Simulation summary

the reaction Ru(Me-amd)2(CO)2* → Ru(Me-amd)(CO)2* + Me-amd* on Ru(10-15) precovered with 10.6 B per nm², 1.69 nm² cell, Me-amd: N,N'-dimethylacetamidinate
functional: optB88-vdW//rev-vdW-DF2
remark: the same calculation in rev-vdW-DF2 missed its lab check on clean surfaces' barriers; the surface itself rearranges; a bond is so stretched that an adsorbate may be little more than its pieces; the search may have missed a lower arrangement of the layer; only an estimate, as no saddle converged
intrinsic activation energy of the surface step, from the adsorbed reactant: 0.20 eV

reaction Rh(hfac)(CO)2* → Rh(CO)2* + hfac* on Rh(211) precovered with 5.6 Al per nm², 1.78 nm² cell, hfac: hexafluoroacetylacetonate
functional: rev-vdW-DF2
remark: this method missed its lab check on clean surfaces' barriers; it may split as it lands; DFT didn't follow the whole path
intrinsic activation energy of the surface step, from the adsorbed reactant: 2.01 eV

*Mo(CH2CHCHCH2)3 → *Mo(CH2CHCHCH2)2(CH2CHCHCH) + *H on NH*-precovered Mo(110), 9.1 NH* nm⁻², 1.75 nm² cell
functional: RPBE//rev-vdW-DF2
remark: an adsorbed state may be short-lived; the layer has a lower arrangement that the search missed; the barrier may be too low, as DFT didn't follow the whole path; the reactant is unbound in this method, so this means little
intrinsic activation energy of the surface step, from the adsorbed reactant: 1.28 eV

the reaction Ir(cod)(Cp)* → Ir(cyclo[CCHCHCHCH])(cod)* + H* on Ir(111) precovered with 7.4 O per nm², 1.61 nm² cell, cod: 1,5-cyclooctadiene
functional: r²SCAN+rVV10//rev-vdW-DF2
remark: the same calculation in rev-vdW-DF2 missed its lab check on clean surfaces' barriers; the barrier may be too high, as the path starts above the reactants' lowest state
intrinsic activation energy of the surface step, from the adsorbed reactant: 0.80 eV
change in apparent activation energy relative to the clean surface, both measured from the gas phase: 0.52 eV